{"formula": "HfSTe", "sg": "No. 166", "xc": "r²SCAN+rVV10", "volume [Å³ per atom]": 26.7}